First-principles data

C30H22N2O2S4 (P-1, triclinic) was studied in r2SCAN+rVV10, where its hole effective mass at 18° from the a axis equals 2.6 m₀, its hole effective mass m_h* at 18° from the b* axis equals 3.2 m₀ and its hole eff. mass (4° from ab-plane normal) equals 7.0 m₀.
Cl2OTc (Immm, orthorhombic) was studied in r2SCAN+rVV10, where its magnitude of e²qQ/h at the Cl site equals 32.5 MHz and its highest-frequency Cl NQR line equals 16.3 MHz.
Within r²SCAN, Fe2Pd5Pt2 (C2/m, monoclinic) is found to have a Fe local moment of 3.49 μ_B and a Pt local moment of 0.38 μ_B.
IrSeSi (P21/c, monoclinic) was studied in r²SCAN, where its elastic stiffness C46 equals -24.0 GPa.
Within r²SCAN, NiZn3Zr2 (P63/mmc, hexagonal) is found to have a mean Bader atomic volume of zirconium of 16.2 Å3, a mean Bader atomic volume of nickel of 16.1 Å3 and a mean Bader atomic volume of zinc of 15.5 Å3.
Cs2Np2S5 (Cmce) was studied in r2SCAN+rVV10, where its mean Bader atomic volume of cesium equals 35.9 Å3, its mean Bader atomic volume of neptunium equals 18.7 Å3 and its mean Bader atomic volume of sulfur equals 27.4 Å3.
Within r²SCAN, NbPt6Zn (P4/mmm) is found to have a D(E_F) of 0.50 per eV per atom.
Within r2SCAN+rVV10, C7H9ClN4O (P-1, triclinic) is found to have an energy above the convex hull of 141 meV per atom, a cohesive energy (E_coh) of 4.76 eV/atom and a crystal density of 1.64 g/cm3.
Within r²SCAN, AlCu2F6 (Pnnm, orthorhombic) is found to have a bulk modulus divided by modulus of rigidity of 2.69, a speed of longitudinal sound waves of 4.36 km/s, a shear sound velocity of 2.17 km/s, an average sound velocity of 2.44 km/s, a Debye temperature of 315 K and a lower limit of lattice thermal conductivity of 0.91 W/(m K).
InO2W (C2/m, monoclinic) was studied in HSE06, where its calculated electronic band gap equals 0.00 eV.
Within r²SCAN, BaNa2O4Sn (I-42m, tetragonal) is found to have an electron DOS mass m_de of 0.41 m₀, an effective density of states at the conduction band edge at 300 K of 6.6e+18 cm^-3, an energy distance from the lowest conduction band to the next of 2.62 eV, an effective mass of holes of 2.7 m₀, a hole DOS effective mass of 4.1 m₀ and a N_v at 300 K of 2.1e+20 cm^-3.
Within r²SCAN, Ca8Pd2Bi (C2/m) is found to have a magnitude of e²qQ/h at the Bi site of 322 MHz and a highest-frequency Bi NQR line of 52.5 MHz.
Bi5La6Te (C2/m, monoclinic) was studied in r2SCAN+rVV10, where its mean Bader atomic volume of lanthanum equals 25.1 Å3, its mean Bader atomic volume of bismuth equals 47.1 Å3 and its mean Bader atomic volume of tellurium equals 44.8 Å3.
Within r2SCAN+rVV10 shifted to the HSE06 gap, BiCdClSe2 (C2/m, monoclinic) is found to have a calculated energy difference ΔE (absorption onset minus band gap) of 0.52 eV, an energy at which direct absorption first reaches 10 per micrometre of 2.79 eV, an α_direct at λ = 589 nm of 0.044 per μm and an ideal PCE at 0.5 μm absorber thickness (direct transitions only) of 10.8 %.
Within r²SCAN, AlRh2Si (Cmcm, orthorhombic) is found to have a Re ε_r at 633 nm wavelength of 3.3 and an imaginary dielectric function ε_2(633 nm) of 10.
Tl2CdMnF6 (Fm-3m) was studied in r2SCAN+U, where its enthalpy of formation equals -2.43 eV/atom.
Within r²SCAN, Ag5Au6Ga (Immm) is found to have a L* value of 90, a CIELAB red-green coordinate a* of 0.00, a color parameter b* of 20 and a chroma C* of 20.
Within r²SCAN, Ru3Sc2Zr (P4/mmm, tetragonal) is found to have an enthalpy of formation of -0.66 eV/atom.
CaIn2Se4 (Cmcm, orthorhombic) was studied in r2SCAN+rVV10 shifted to the HSE06 gap, where its refractive index n_a at 589 nm equals 3.05, its RI at 589 nm (along b) equals 3.30 and its real part of the refractive index for E ∥ c at 589 nm equals 3.55.
BiCl6In2Na (P21/c, monoclinic) was studied in r2SCAN+rVV10, where its energy above the convex hull equals 91 meV per atom, its cohesive energy (E_coh) equals 3.00 eV/atom, its crystal density equals 3.95 g/cm3 and its formation enthalpy with spin-orbit coupling equals -1.272 eV/atom.
Tl2GdP2S7 (C2/m) was studied in r2SCAN+rVV10 shifted to the HSE06 gap, where its principal refractive index at 589 nm (20° from a) equals 2.46, its RI at 589 nm (along b) equals 2.58 and its index of refraction at 589 nm for light polarized 39° from the c-axis equals 2.59.
Within r2SCAN+U, CrO8P2Sr (P-1, triclinic) is found to have a N_v at 300 K of 1.7e+20 cm^-3, an energy offset ΔE to the next same-spin valence band of 0.11 eV and an E_VBM − E_VBM(opposite spin) of 0.18 eV.
Within r2SCAN+rVV10, C10H18OS4 (P21, monoclinic) is found to have an electron effective mass of 7.80 m₀.
Ir6Ti5Zn (Immm, orthorhombic) was studied in r²SCAN, where its DOS at E_F with SOC equals 0.74 per eV per atom and its atomisation energy per atom including spin-orbit effects equals 6.12 eV/atom.